Calculated properties

* ISiTe (space group C2/m), Se on the Te site (Se_Te), 8.33% Se: r2SCAN+D3(BJ) mean distance from the doped site to its 2 nearest neighbours 2.327 Å